We ran DFT-r2SCAN on C_Si at the (113) twin boundary in C54 TiSi2 (one solute atom per 0.72 nm², Miller indices for the setting with short a, intermediate b and long c) (remark: not checked against measurements; the solute relaxes over 1 Å off that site) and found that its E_seg,min (from a substitutional site in bulk TiSi2, negative if bound) is -1.82 eV.